| Formula | Space group | System | Method | Remark | Substitution energy [eV] |
|---|---|---|---|---|---|
| Ge2Si3 | Cm | Sb substituting for Si (site 4 of 6), 1 in 18 | DFT-PBE | - | 1.03 |
| CdZn3O4 | Pm | Mg substituting for Zn (site 1 of 3), 1 in 12 | DFT-r2SCAN | - | -2.54 |
| W2Mo2S7Se | Cm | P substituting for S (site 4 of 7), 1 in 14 | PBE+D3(BJ) | - | 1.84 |
| Pt2SSe3 | P3m1 | Sb(Se) (site 1 of 3), substitution level 1/12 | optB88-vdW | doubtful: it includes the strain energy of another functional's geometry | 0.29 |
| Ta2WMoS8 | P1 | Cl substituting for S (site 2 of 8), 1 in 16 | PBE+D3(BJ) | - | -0.34 |
| NbP | I41md | Hf(Nb), substitution level 1/18 | DFT (LDA) | - | -0.15 |
| rhombohedral InSe | - | Cd(In) (site 1 of 2), substitution level 1/14 | vdW-DF2 | doubtful: it includes the strain energy of another functional's geometry | 0.34 |
| Al5N6Sc | R3 | C(N) (site 4 of 4), substitution level 1/12 | vdW-DF2 | doubtful: it includes the strain energy of another functional's geometry | 4.28 |
| L12 PbPt3 | Pm-3m | Cd(Pb), substitution level 1/8 | DFT-PBEsol | - | -0.67 |
| hcp Cd | - | Sn(Cd), +2% biaxial strain in the (0001) plane, 1/36 doping | PET-OMat-S (machine-learned potential) | - | 0.28 |
| Al2Ga2N3P | Pm | O(N) (site 3 of 3), substitution level 1/12 | DFT-r2SCAN | - | -1.27 |
| AlInO3 | R32 | Ge(In), substitution level 1/8 | MACE-MPA-0+D3(BJ) (machine-learned potential) | - | 0.33 |
| BrCdS2Sb | C2/m | Al(Cd) (next to 4 Br and 2 S), substitution level 1/6 | DFT-PBEsol | - | -0.17 |
| GeSi9 | Cm | B(Si) (site 3 of 9), substitution level 1/27 | SevenNet-0 (machine-learned potential) | - | 0.81 |
| AlIn2O6Sc | P-6m2 | F(O) (next to 1 Al), substitution level 1/18 | DFT (LDA) | doubtful: it includes the strain energy of another functional's geometry | 0.58 |
| LiBeAs | P4/nmm | Ge substituting for As, 1 in 8 | DFT-r2SCAN | doubtful: it includes the strain energy of another functional's geometry | 1.58 |
| Si4CGe3 | Amm2 | Bi substituting for Si (next to 2 C), 1 in 16 | DFT (LDA) | doubtful: it includes the strain energy of another functional's geometry | -0.43 |
| As2CuNiSr | I-4m2 | Bi(As), substitution level 1/10 | DFT-r2SCAN | doubtful: it includes the strain energy of another functional's geometry | 1.02 |
| Si | - | P(Si), substitution level 1/54 | DFT-PBE | doubtful | 0.23 |
| AsP3Th4 | Im-3m | Sn(As), substitution level 1/4 | PET-MAD-S 1.6 (machine-learned potential) | - | 1.92 |
| K2O6SbTa | Fm-3m | N(O), substitution level 1/24 | r2SCAN+D3(BJ) | - | 5.36 |
| MoTe4W | P-6m2 | Sc(Mo), substitution level 1/4 | r2SCAN+rVV10 | - | -0.69 |
| LuRu2Si2 | I4/mmm | Ge substituting for Si, 1 in 10 | r2SCAN+rVV10 | - | 0.68 |
| HfWO4 | Cmmm | V substituting for W, 1 in 4 | DFT-r2SCAN | doubtful: it includes the strain energy of another functional's geometry | -2.70 |
| Pd3Ni4Ge4Si | Fmm2 | Zn substituting for Pd (site 1 of 2), 1 in 6 | SCAN | doubtful: it includes the strain energy of another functional's geometry | 0.85 |
| BaO6SrTi2 | Pm | Fe(Ti), substitution level 1/8 | DFT-PBEsol | doubtful | 6.31 |
| PtPdSi2 | P21/m | Fe substituting for Pd, under -3% of biaxial strain in the (010) plane (on the ordered crystal's own axes), 1 in 8 | SevenNet-0 (machine-learned potential) | - | 0.17 |
| Sb2Se3 | Pnma | As(Se) (3-fold site), substitution level 1/24 | PET-OMAD-S+D3(BJ) (machine-learned potential) | - | 0.98 |
| WN | P63/mmc | Mn substituting for W (site 1 of 2), 1 in 16 | PET-OMat-S (machine-learned potential) | - | -0.53 |
| GeSi3 | Pmm2 | P(Si) (site 2 of 3), +1% equibiaxial strain in (100) ∥ cubic {110}, replacing 1 in every 24 | DFT (LDA) | doubtful: it includes the strain energy of another functional's geometry | 0.29 |
| Ge3N8Si3 | P-6 | O(N) (next to 3 Ge), substitution level 1/16 | SevenNet-0+D3(BJ) (machine-learned potential) | - | -1.71 |
| S4SnTi | P-3m1 | In(Ti), substitution level 1/4 | r2SCAN+D3(BJ) | - | 3.69 |